First-principles data

## β′-AgZn [Pm-3m]
PBEsol + Boltzmann transport results
remark: the same calculation in r2SCAN missed its lab check
phonon-limited electron mean free path at 295 K, calculated as ρλ divided by the phonon-limited resistivity: 15.3 nm
λe (current-weighted, T = 295 K): 15.9 nm

## Pd₂Be [I4/mmm]
r2SCAN+SOC + Boltzmann transport results
remark: the same calculation in r2SCAN missed its lab check
electron mean free path in the a direction at 295 K, as the ρλ product over the electron-phonon resistivity: 29.4 nm
phonon-limited electron mean free path at 295 K along the c axis, calculated as ρλ divided by the phonon-limited resistivity: 20.8 nm
current-weighted electron mean free path along the a axis at 295 K: 32.0 nm
current-weighted electron MFP along c at 295 K: 22.5 nm